First-principles data

[HSE06 hybrid DFT] AlRhZnZr in F-43m: theoretical band gap = 0.0 eV
[HSE06 hybrid DFT] CeMgNa2S4 in P2/m: theoretical band gap = 2.3 eV
[r2SCAN meta-GGA] Al3C3Ta4Y2 in C2/c: theoretical band gap = 0.0 eV
[HSE06 hybrid DFT] FrPdF5 in Imma: theoretical band gap = 2.1 eV
[HSE06 hybrid DFT] hexagonal F3NiTl in P6_3/mmc: theoretical band gap = 5.1 eV
[r2SCAN meta-GGA] CaInPdPt in F-43m: theoretical band gap = 0.0 eV
[r²SCAN+rVV10] Ba2AlSbSe5 in Cmc21: theoretical band gap = 1.6 eV
[HSE06 hybrid DFT] AmSe in Fm-3m: theoretical band gap = 0.0 eV
[HSE06 hybrid DFT] K3Mg2HgF9 in P-3m1: theoretical band gap = 5.5 eV
[r²SCAN+rVV10] CsKZrCl6 in P-31c: theoretical band gap = 4.2 eV
[HSE06 hybrid DFT] C8H7Cl4N2O2 in P2_1/m: theoretical band gap = 0.0 eV
[r2SCAN meta-GGA] CTe3Ti3 in P2_1/m: theoretical band gap = 0.0 eV
[HSE06 hybrid DFT] BaAuP in P63/mmc: theoretical band gap = 0.0 eV
[HSE06 hybrid DFT] F7O5V4 in P2_1: theoretical band gap = 2.8 eV
[r2SCAN meta-GGA] MoNbW14 in Cmmm: theoretical band gap = 0.0 eV
[HSE06 hybrid DFT] RbS2Tm in R-3m (remark: 4f levels left out): theoretical band gap = 3.2 eV
[r2SCAN meta-GGA] Cu2Ge in I4/mmm: theoretical band gap = 0.0 eV
[r2SCAN meta-GGA] tolovkite (IrSbS) in P213: theoretical band gap = 1.7 eV
[HSE06 hybrid DFT] Li4Ho3TmS8 in R-3m (remark: 4f levels left out): theoretical band gap = 2.9 eV
[HSE06 hybrid DFT] La4O12Zr3 in P-1: theoretical band gap = 5.5 eV
[HSE06 hybrid DFT] C3H8BrNPd in P2_1/c: theoretical band gap = 4.3 eV
[HSE06 hybrid DFT] Ir2SnSi2 in I4/mmm: theoretical band gap = 0.0 eV
[HSE06 hybrid DFT] monobasic lead sulfate (Pb2O(SO4)) in C2/m: theoretical band gap = 4.3 eV
[HSE06 hybrid DFT] FeTaTe4 in C2/m: theoretical band gap = 0.0 eV
[r2SCAN meta-GGA] CoZn3 in I4/mmm: theoretical band gap = 0.0 eV
[r2SCAN meta-GGA] FeNaNbS3 in P2_1/m: theoretical band gap = 0.3 eV
[r2SCAN meta-GGA] Ca5Sr in Cm: theoretical band gap = 0.0 eV
[HSE06 hybrid DFT] Al2Ba3Cu2F16 in P2_1: theoretical band gap = 5.1 eV
[r²SCAN+rVV10] AgAs2Br in P3m1: theoretical band gap = 0.7 eV
[r2SCAN meta-GGA] Ba3Pb2(BO3)3Cl in C2221: theoretical band gap = 3.9 eV
[HSE06 hybrid DFT] In2Se5Sn2 in C2/m: theoretical band gap = 0.5 eV
[HSE06 hybrid DFT] Cl8Na2RuTl in P2/m: theoretical band gap = 1.9 eV